{"formula": "Mo3Ru", "sg": "Pm-3n", "case": "neutral Mo-on-Ru antisite, 32-atom cell", "xc": "SCAN", "density of states N(E) averaged over approximately EF ± 0.4 eV [states/eV per atom]": 0.949}